First-principles data

CuAu-ordered Ga₂PAs [P4̄m2] | PBEsol+D3(BJ)+SOC | CBM effective mass 0.30 m_e